First-principles data

hybrid DFT (HSE06) predicts that the (11-20) surface of Ta3W3Mo (space group R3m) (11.3 Å film) has a calculated bandgap of 0.00 eV. r2SCAN+D3(BJ) gives a (1 0 0) slab of Cd4MgSe5 (space group I-4, no. 82) (film thickness 9.6 Å) a calculated bandgap of 1.18 eV. DFT (r2SCAN) predicts that a (0001) slab of Hg (elemental mercury) (space group P63/mmc, no. 194) (film thickness 13.3 Å) has a calculated bandgap of 0.00 eV. Experimentally, bulk Hg (solid, R-3m) has a band gap of 0 eV (a metal, no gap). HSE03 predicts that a (1 0 0) slab of CuGe2LaRh (space group I-4m2, no. 119) (film thickness 8.4 Å) has a calculated bandgap of 0.00 eV. v2-sregTM predicts that an isolated sheet of Ni5Se2Si (space group I4/mmm, no. 139) (1 layer thick) has a calculated bandgap of 0.00 eV. r2SCAN+SOC predicts that HgMg2S4Zn (space group P3m1, no. 156) has a calculated bandgap of 1.54 eV. PBEsol+DMFT predicts that Ti8Co5Ir3 (space group I4/mmm) has a calculated bandgap of 0.00 eV. hybrid DFT (HSE06) gives S3Sn8Te5 (space group Cm, no. 8) a calculated bandgap of 0.80 eV.